{"formula": "Hf4TiSnS12", "case": "2D slab", "xc": "HSEsol", "ionization potential (IP) [eV]": 6.90}
{"formula": "SrCaSn2O6", "sg": "#123", "xc": "SevenNet-0 (machine-learned potential)", "remark": "without LO-TO splitting", "top zone-centre optical mode [1/cm]": 746}